Calculated properties

We ran r2SCAN shifted to the HSE06 gap on BaCuBS3 in C2/m, #12 and found that its refractive index at long wavelengths is 2.32, its electronic permittivity is 5.38, its refractive index at 589 nm is 2.71, its birefringence at long wavelengths is 0.302, its birefringence at 589 nm is 1.032 and its onset of direct absorption at 1 per μm is 2.12 eV.